At the r²SCAN+rVV10 level, InGaS3 (P1) shows an electrons per atom (filled shells, In 5s) of 0.9, a band centre from the valence band top (filled shells, In 5s) of -6.81 eV, an electrons per atom (filled shells, In 5p) of 1.5, an electrons per atom (filled shells, Ga 4s) of 1.0, a band centre from the valence band top (filled shells, Ga 4s) of -7.44 eV and an electrons per atom (filled shells, Ga 4p) of 1.7.
At the r²SCAN+rVV10 level, Br12Pb5Ra (#12) shows an electrons per atom (filled shells, Pb 6s) of 2.0, a band centre from the valence band top (filled shells, Pb 6s) of -6.45 eV, an electrons per atom (filled shells, Pb 6p) of 1.4, an electrons per atom (filled shells, Br 4p) of 5.4 and a band centre from the valence band top (filled shells, Br 4p) of -1.62 eV.
According to r2SCAN, Th2OsZn (P21/m) has an electrons per atom (filled shells, Th 6d) of 3.0, a band centre from the Fermi level (filled shells, Th 6d) of -2.19 eV, an electrons per atom (filled shells, Th 5f) of 0.5, a band centre from the Fermi level (filled shells, Th 5f) of -1.68 eV, an electrons per atom (filled shells, Os 5d) of 7.0 and a band centre from the Fermi level (filled shells, Os 5d) of -2.30 eV.
At the r2SCAN level, Ca2NaO4Rh (#65) shows an electrons per atom (filled shells, Rh 4d) of 7.4, a band centre from the valence band top (filled shells, Rh 4d) of -2.40 eV, an electrons per atom (filled shells, O 2p) of 5.2 and a band centre from the valence band top (filled shells, O 2p) of -3.39 eV.